Calculated properties

compound	symmetry	case	method	remark	substitutional energy [eV]
MgHfNiZn	F-43m	In substituting for Mg, 1 in 8	optB86b-vdW	doubtful: it includes the strain energy of another functional's geometry	-0.16
Bi2Mg2Sr	P-1	Ca on the Sr site, 1/5 substitution	PET-MAD-S 1.6 (machine-learned potential)	-	0.52
beta-Ga2O3	C2/m	Rh substituting for Ga (6-fold site), 1 in 12	DFT (r2SCAN)	-	3.06
Rb2TeO2F4	I4/m	Sr on the Rb site, 1/8 substitution	MACE-MPA-0 (machine-learned potential)	-	-2.77
paratellurite (TeO2)	-	Cr on the Te site, 1/8 substitution	DFT (r2SCAN)	doubtful: the cell isn't fully relaxed	-1.75
SnY5S4	I4/m	Se on the S site, 1/12 substitution	DFT (r2SCAN)	-	0.43
Pd3Ge	I4/mcm	Cu on the Pd site (13-fold site), 1/24 substitution	r²SCAN+D3(BJ)-ATM	doubtful: it includes the strain energy of another functional's geometry	0.51
ZrTiSn2Se8	P3m1	Bi substituting for Sn (site 2 of 2), 1 in 6	SCAN+rVV10	doubtful: it includes the strain energy of another functional's geometry	1.15
InPd3Mg4	P4/mmm	Al on the Mg site, 1/16 substitution	DFT (r2SCAN)	-	-0.23
WNbTa2Si8	P2/m	Hf on the Ta site (site 2 of 2), 1/8 substitution	OFR2	doubtful: it includes the strain energy of another functional's geometry	0.40
L12 Pt3Mn	Pm-3m	As on the Mn site, 1/8 substitution	MACE-MPA-0 (machine-learned potential)	-	1.54
GaCo3Hf3	Cmcm	Si on the Ga site, 1/6 substitution	hybrid DFT (HSE06)	doubtful: it includes the strain energy of another functional's geometry	-0.42
In3Ni2	P-3m1	Au on the Ni site, 1/12 substitution	hybrid DFT (HSE06)	doubtful: it includes the strain energy of another functional's geometry	0.23
AgBO2	I-42d	P on the O site, 1/16 substitution	DFT (PBEsol)	-	3.09
GaIn7Se4S4	P3m1	I on the S site (site 2 of 4), 1/12 substitution	SG4	doubtful: it includes the strain energy of another functional's geometry	1.24
hexagonal Ga2S3	P6_1	Br on the S site (site 3 of 3), 1/18 substitution	PET-OMat-S (machine-learned potential)	-	0.27